{"compound": "MgCdSn2F12", "space_group": "I4/mmm", "method": "HSE06", "remark": "doubtful: it includes the strain energy of another functional's geometry", "excess enthalpy over a mechanical mixture of P4/mmm MgSnF6 and P4/mmm CdSnF6 [meV/atom]": -16.19}